{"compound": "c-C(CH₂CH₃)CH₂CH₂CHCH/Ru(101̄1)", "method": "rev-vdW-DF2", "closest C(ads)–Ru(surf) contact [Å]": 2.17, "closest H(ads)–Ru(surf) contact [Å]": 1.84, "longest C-C bond length in the adsorbate [Å]": 1.54, "d(C–H) in the adsorbate [Å]": 1.20}